{"compound": "aqueous reaction of [Ag(H2O)5]⁺ with C2H3N3 to form [Ag(C2H3N3)(H2O)2]⁺ and 3 H2O", "system": "ligand, in any protonation state: 1,2,4-triazole", "method": "PBE0-D3(BJ)/SMD//B3LYP-D4 with no outer waters", "remark": "the same calculation in ωB97M-V/SMD missed its lab check; the method's mean absolute error on like measurements is 8.8 log units; a structure keeps a stray imaginary mode", "log10 of the binding constant at 25 °C": 5.7}
{"compound": "the gas-phase dissociative ionization e⁻ + Mo(NtBu)Me → MoMe + NtBu⁺ (rearranged) + 2 e⁻", "method": "B2GP-PLYP-D3(BJ)//ωB97X-D3(BJ)", "remark": "not checked against measurements", "thermochemical threshold energy at 0 K [eV]": 10.46}
{"compound": "elementary step CHOH* + * → HCO* + H* on Mo3Si(110) with Si termination", "method": "RPBE//rev-vdW-DF2", "remark": "not checked against measurements", "reaction energy (each species adsorbed separately) [eV]": 0.01}
{"compound": "Cu (111), bare", "system": "reaction [C5H7O2]* + HfI4 → I* + [C5H7O2]HfI3* at a full inhibitor layer of acetylacetone (enol) (bound by Hacac → C5H7O2* + ½ H2; 2.7 per nm²), supercell area of 1.48 nm²", "method": "optB88-vdW//r2SCAN+rVV10", "remark": "not checked against measurements; a product has no bond to the surface, and might desorb", "reaction energy (from the separated reactants to the adsorbed products) [eV]": -3.03}
{"compound": "aqueous cleavage of the Si-O bond of SiF2-O in the ring SiF2O(SiH2O)3 (a cluster model of SiO2) by F⁻", "system": "3 extra explicit H2O, [etchant] = 1 M, associative alternative to the lowest pathway found", "method": "r2SCAN-D4/SMD//B3LYP-D4", "remark": "this method missed its lab check", "Gibbs energy barrier at 25 °C (largest rise from the reactants or any minimum reached first) [kJ/mol]": 37.8}
{"compound": "polar Pca2₁ HfO2 containing Ba on 3.12% of cation sites together with compensating O-site vacancies on 1.56% of O sites", "system": "(001) film, in-plane biaxial strain +1%, a single quasi-random Hf31BaO63 configuration", "method": "r2SCAN+rVV10", "volume per cation site [Å³]": 33.89, "mean polar displacement of the anions from their fluorite sites [Å]": 0.278, "mean in-plane stress (positive if tensile) [GPa]": 4.3}
{"compound": "Hf0.5Zr0.5O2 in the tetragonal P42/nmc structure with Mg replacing 3.12% of the cations, charge-balanced by vacancies on 1.56% of the O sites", "system": "in-plane cell vectors of the polar phase's (111) plane scaled by -3% biaxial strain, own orientation of lowest energy, one special quasi-random Zr16Hf15MgO63 cell", "method": "r2SCAN+rVV10", "remark": "the tetragonal cell is distorted, and is tetragonal only on average", "density [g/cm³]": 7.903, "effective polar phonon frequency [cm-1]": 281}
{"compound": "oxygen vacancy (V_O) in amorphous indium gallium zinc oxide with In:Ga:Zn = 4:2:3", "system": "site-averaged, EF at the CBM, relative to ½O2", "method": "HISS", "remark": "a learned potential made the glass; not checked against measurements", "formation energy (charge +2) [eV]": 4.06}
{"compound": "single gas-phase pair of neutral F and Kr atoms", "system": "lowest electronic state found, unrestricted calculation", "method": "scalar-relativistic r2SCAN", "net number of unpaired spins (1.6 Å apart)": 1, "net number of unpaired spins (1.8 Å apart)": 1, "net number of unpaired spins (2 Å apart)": 1, "net number of unpaired spins (2.2 Å apart)": 1, "net number of unpaired spins (2.4 Å apart)": 1}
{"compound": "a-SiO2 slab with 4.1 surface OH per nm²", "system": "MoCl5 adsorbed on a full inhibitor layer of methanesulfonic acid (bound by MeSO3H + OH* → CH3SO3* + H2O; 3.4 per nm²), supercell area of 1.45 nm²", "method": "transition-state theory on optB88-vdW//r2SCAN+rVV10", "remark": "not checked against measurements; one patch of a glass that a learned potential made; the slab has a lower form; with estimated vibrations", "Arrhenius activation energy of molecular desorption (400 °C) [eV]": 0.76, "log10 of the rate constant of molecular desorption in s⁻¹ (250 °C)": 10.2, "log10 of the rate constant of molecular desorption in s⁻¹ (400 °C)": 11.9, "log10 of the rate constant of molecular desorption in s⁻¹ (550 °C)": 12.9}
{"compound": "clean Si(001)-(2×1) with a top layer of Ge", "system": "reaction PH3(g) → PH2* + H* (dissociative adsorption) at the two atoms of one dimer (bare Ge and bare Ge), surface supercell of 2.36 nm²", "method": "HSE06-D3(BJ)//r2SCAN+rVV10", "remark": "r2SCAN+rVV10 missed its lab check on barriers", "activation barrier (from the adsorbed state) [eV]": 1.02, "transition-state energy (relative to the separated reactants) [eV]": -0.17, "reverse barrier [eV]": 1.50}
{"compound": "bare (111)-oriented aluminum surface", "system": "surface Al atom (bonded to 7 Al, and to O of the adsorbate; 0.3 Å above the adsorbate-free surface's top heavy atom) beside intact adsorbed acetylacetone (enol), θ = 0.91 nm⁻²", "method": "RPBE ΔSCF on r2SCAN+rVV10 geometries", "remark": "its lab check passed, but had no case like this", "core-level Al 2p3/2 binding energy (from the Fermi level, calibrated to one measured line) [eV]": 73.14, "core-level Al 2p3/2 binding-energy shift (relative to the substrate's own line) [eV]": 0.49}
{"compound": "adsorbate-free hexagonal La2O3(0001) surface", "system": "reaction La* + Al(CH3)3(g) → [1 Al in La's place]* + La(CH3)3(g) at a top La atom (originally bonded to 6 O), cell area 1.20 nm²", "method": "rev-vdW-DF2//r2SCAN+rVV10", "remark": "not checked against measurements", "reaction energy of the conversion [eV]": 3.97}
{"compound": "transformation of Si(OH)(CH3)3 plus H2O into CH4 plus Si(OH)2(CH3)2 under aqueous conditions", "system": "purely implicit solvation in pure water, undissociated molecules at 1 M", "method": "LC-ωPBE-D3(BJ)/SMD//B3LYP-D4", "remark": "checked against only a few measurements", "Gibbs energy of reaction at 25 °C [kJ/mol]": -101.0}
{"compound": "amorphous Zr2Al2O7", "system": "reaction Al-O + H2O → Al-OH + H-O of one molecule with one Al-O bond, at one 1.82 Å bond picked as typical, with the attacked Al bonded to 5 O, and the leaving O to 1 Al and 2 Zr at angles of 108° and 136° to the bond", "method": "PBE0-D3(BJ) on r2SCAN+rVV10 geometries", "remark": "a learned potential made the glass; the attacked bond doesn't fully break; a higher saddle may lie on the way", "computed gap of the cell at Γ (at the transition state) [eV]": 6.27}
{"compound": "w-AlN", "system": "arsenic-for-aluminum substitution (AsAl), charge state -2, off-center As, phonon-carrier scattering neglected, directionally averaged", "method": "PBEsol (partly with r2SCAN force constants) + T-matrix and Boltzmann transport", "remark": "the same calculation in r2SCAN missed its lab check on dopants that give free carriers; the defect's scattering is probably a little low; from a small supercell, whose images affect the defect strongly", "lattice thermal conductivity at 300 K (1e17 defects/cm³) [W/(m K)]": 310, "lattice thermal conductivity at 300 K (1e18 defects/cm³) [W/(m K)]": 293, "lattice thermal conductivity at 300 K (1e19 defects/cm³) [W/(m K)]": 210, "lattice thermal conductivity at 300 K (1e20 defects/cm³) [W/(m K)]": 82.3}